- In3NP2 (I-4m2, #119), point defect O_{P}, 1 in 10: DFT-LDA theoretical occupied-unoccupied gap 0.000 eV